Calculated properties

compound, space group, case, functional, remark, result
amorphous indium gallium zinc oxide with an atomic ratio of In:Ga:Zn = 1:4:1, -, "Ga atom (bonded to 5 O; 3.65 Å from the defect) at an O vacancy (charge 0; the missing O was bonded to 3 Ga; nearest metals Ga at 1.5 Å, Ga at 1.7 Å, Ga at 2.5 Å, Ga at 3.3 Å and Ga at 3.5 Å)", r²SCAN, such values missed their lab check; a learned potential made the glass, quadrupole interaction constant C_Q of the ⁷¹Ga nucleus -15.6 MHz; asymmetry η_Q of the quadrupole coupling tensor 0.44
Al3Zr, No. 139, "random distribution of Cl on the Zr sublattice, D023 phase, concentration of 23% on the Zr sublattice, or 5.8 per 100 total lattice sites", PBEsol, many defects may have changed form on relaxing, typical nearest-neighbour Cl–Cl separation 3.14 Å; typical d_NN(Cl→Zr) 4.08 Å; typical d_NN(Cl→Al) 2.41 Å; typical nearest-neighbour Zr–Zr separation 3.99 Å; typical d_NN(Zr→Al) 2.82 Å; typical nearest-neighbour Al–Al separation 2.77 Å
amorphous indium gallium zinc oxide with an atomic ratio of In:Ga:Zn = 4:1:1, -, "In atom (with a share of the trapped electrons; neighbours O at 2.04, 2.10, 2.29 and 2.36 Å; nearest metal In at 2.66 Å; 2.27 Å from the defect) at an O vacancy (charge 0; the missing O was bonded to 3 In; nearest metals In at 1.5 Å, In at 2.3 Å, In at 2.8 Å, In at 3.8 Å and In at 3.9 Å)", LAK ΔSCF on r²SCAN geometries, not checked against measurements; a learned potential made the glass; includes a lasting rearrangement of the glass, "In 3d chemical shift in binding energy, referenced to the average of all In sites in the defect-free film 0.07 eV"
otherwise unpassivated Ge(001)-(2×1), -, "reaction SiHCl2* → SiHCl* + Cl* (decomposition of an adsorbed fragment; the group's Cl moves to a surface Ge atom that is bonded to its site, and its Si atom bonds to a surface Ge atom that is bonded to its site) at neighbouring atoms of two dimers in one row (Ge-SiHCl2 and Ge-H), 2.56 nm² slab cell", r²SCAN+rVV10, "a state with two lone dangling bonds may have a lower, spin-polarized form; the reference surface relaxed to a lower form", bond distance of the new Cl-Ge bond in the product state 2.22 Å; bond distance of the new Si-Ge bond in the product state 2.40 Å
Ru occupying the Al site at the (211) twin boundary in θ-CuAl2, -, GB solute coverage = 2.71 atoms nm⁻², PBEsol + Landauer transport, the same calculation in r2SCAN missed its lab check on pure metals' clean boundaries; may include another fault beside the boundary; may not be converged, segregation-induced change in GB specific resistance 0.464 fΩ m²; area-normalized resistance 1.33 fΩ m²; 1 − T̄ (T̄ = mean electron transmission probability) 56.8 %; specific Landauer conductance (per unit area) 0.4268 ×10¹⁵ S/m²
ZrSi2(021) slab with one Sn atom substituted at the Zr site 1.1 Å below its Si-terminated surface, -, "cell axes ordered c < a < b, Sn displaced from the lattice site after relaxation", RPBE on rescaled rev-vdW-DF2 geometries, the same calculation in rev-vdW-DF2 missed its lab check on pure metals, "energy to substitute tin for zirconium, with solid α-tin and solid zirconium as reservoirs 2.82 eV"
"hydroxylated monoclinic HfO2(-111), with 2.3 terminal OH and 2.3 bridging OH per nm²", -, "C atom (bonded to 3 H and N; one of 4 alike) of intact adsorbed SiH2(NMe2)2, coverage 0.76 per nm²", HSE06 ΔSCF on r²SCAN+rVV10 geometries, not checked against measurements; a bond of the surface opens, core-level C 1s binding-energy shift (relative to C bonded to 3 H and N in gaseous SiH2(NMe2)2) -0.77 eV
MoO2Cl2* → MoOCl2* + O* on Mo(110) precovered with 14.3 Al/nm², -, simulation cell of 1.12 nm² in the surface plane, RPBE//rev-vdW-DF2, it may split as it lands, "E_TS − E_IS, with the adsorbed reactant as initial state 0.50 eV"
HfZrO4, Pc, "Y on Zr's site next to a vacancy of O, on the O site with 1 Hf + 2 Zr neighbours at a mean 2.11 Å, net spin 1 μB at charge -2 and 0 μB at charge -3", r²SCAN, one charge is never the lowest (negative U); the pair isn't bound at some charges; this method missed its lab check, E(2−/3−) - E_VBM 4.43 eV; E_CBM - E(2−/3−) 0.04 eV
thermal ALD of Ru on Ru(10-11) using Ru(chd)(CO)3 and O2, -, "doses: 10 Pa for 2 s then 100 Pa for 10 s, with 5 s purges, chd: 1,3-cyclohexadiene", a mean-field microkinetic model on optB88-vdW//rev-vdW-DF2 (worse than guessing on published processes), "this model missed its lab check; the precursor already loosens a ligand as it lands; the model has no sink for the precursor's carbon, so any that stays limits growth; saturation is unsure, as dense layers rebuild the surface; unlimited, CVD-like growth from an endless supply of gas, with solid C favoured; not yet steady", "net GPC (Ru, 100 °C) 7.7 atoms/nm²"
amorphous gallium-zinc oxide (5:1 Ga:Zn), -, "O atom (neighbours Ga at 1.81 Å (which has 4 O), Ga at 1.88 Å (4 O), Ga at 1.88 Å (5 O)), pristine, quenched model 5, 1 eV broadening, energies calibrated against the measured ZnO peak", LAK with a full core hole on r²SCAN geometries, such values missed their lab check; a learned potential made the glass, O K-edge absorption onset at a cross section of 0.25 Mb 533.08 eV; normalized first moment of the O K-edge XAS spectrum over 528–548 eV 539.07 eV; O K-edge absorption peak energy (single peak) 536.1 eV
amorphous indium gallium zinc oxide with an atomic ratio of In:Ga:Zn = 2:3:1, -, "Ga atom (bonded to 4 O; to 5 O without the defect; 3.02 Å from the defect) at an O vacancy (charge +2; the missing O was bonded to 2 Ga and 1 Zn; nearest metals Zn at 2.2 Å, In at 2.5 Å, Ga at 2.7 Å, Ga at 3.0 Å and Zn at 3.2 Å)", r²SCAN, "not checked against measurements; a learned potential made the glass; without the cell's charged background, about 0.2 eV higher per unit of positive charge; with the core hole its sign may differ", initial-state gallium 1s core-electron binding energy minus its mean value in the film without defects 0.26 eV; initial-state gallium 1s core-electron binding energy minus that of the same atom without the defect 0.04 eV